Ta₃B₄(0 1 1) [Immm, orthorhombic], a half-occupied layer of Ta termination above Ta and Ta by DFT-r2SCAN → work function 4.22 eV
RbLi₆(BO₃)₂F(0 1 0) [Pnma, orthorhombic], Li termination above O, from the bulk band edges by DFT-HSE06 → ionization potential 6.06 eV
MgNi3C [Pm-3m], neutral C vacancy, C-rich by DFT-r2SCAN → defect formation energy -0.27 eV
IrAl₀.₇₃₃Y₀.₂₆₇ [Pm-3m, cubic], random alloy by DFT-r2SCAN → mixing energy 134.9 meV/atom, interaction parameter 1.379 eV per shared site, net spin moment 0.00 μB/atom, density 12.89 g/cm³, volume above Vegard's law 1.3 %
K2NiF4-type Ca2GeO4 [I4/mmm], interstitial Ge by r2SCAN with HSE06 band edges → transition level above valence band (+4/+2) 2.39 eV, transition level below conduction band (+4/+2) 2.69 eV, transition level above valence band (+2/0) 3.29 eV, transition level below conduction band (+2/0) 1.79 eV, transition level above valence band (0/-1) 3.57 eV, transition level below conduction band (0/-1) 1.51 eV
ringwoodite (magnesium orthosilicate), (1 1 0)-oriented surface, a half-occupied layer of MgO₂ termination above MgSiO₂ by DFT-r2SCAN → surface energy 1.96 J/m²
Ag₂CdSiS₄ [Pmn2₁, orthorhombic], Ag vacancy migration, ion charge: 1, path: the easiest by r2SCAN on a learned potential's paths → migration barrier 0.49 eV
monoclinic HfO2 [P21/c], Sc on Hf's site next to Sn on Hf's site by DFT-HSE06 → metastable transition level above valence band (+2/+1) 0.23 eV, metastable transition level below conduction band (+2/+1) 5.45 eV, metastable transition level above valence band (+1/0) 0.15 eV, metastable transition level below conduction band (+1/0) 5.54 eV, metastable transition level above valence band (-1/-2) 4.91 eV, metastable transition level below conduction band (-1/-2) 0.77 eV
ordered Mg₀.₅Cd₀.₅SnAs₂ [I-4, tetragonal], Li incorporated on the Mg sublattice (Li_{Mg}) by DFT-HSE06 → transition level above valence band (0/-1) 0.02 eV, transition level below conduction band (0/-1) 0.82 eV
wurtzite aluminum nitride, interstitial Cl diffusion, q = +1 by RPA+ on r2SCAN's orbitals (remark: this method missed its lab check) → migration barrier (in all three dimensions) 1.56 eV
MgCd₂S₃ [Imm2, orthorhombic], Tb incorporated on the Cd sublattice (Tb_{Cd}), growth conditions most conducive to defect formation by r2SCAN with HSE06 band edges → formation energy with Fermi level in mid gap 0.35 eV
ZrMo2O8 [C2/m], neutral O vacancy, site 4i at 0.39 0 0.63, O-rich by r2SCAN+rVV10 → defect formation energy 4.47 eV
AgAl₃As₂Se₂(1 1 4) [P-4m2, tetragonal], AgAl₃As₂Se₂ termination above AgAl₃As₂Se₂ by DFT-r2SCAN → theoretical gap at face 1.36 eV
Cu₂BeSiTe₄ [I-42m, tetragonal], Ni incorporated on the Cu sublattice (Ni_{Cu}), growth conditions most conducive to defect formation by r2SCAN+rVV10 with HSE06 band edges → formation energy with Fermi level in mid gap 1.35 eV
ilmenite-type zinc metastannate, Li incorporated on the Zn sublattice (Li_{Zn}), growth conditions most conducive to defect formation by r2SCAN with HSE06 band edges (remark: further charges may be stable) → formation energy with Fermi level in mid gap 1.22 eV
Ba₄PtO₆(10-11) [R-3c, rhombohedral], Ba termination above O, from the bulk band edges by DFT-HSE06 → electron affinity 0.73 eV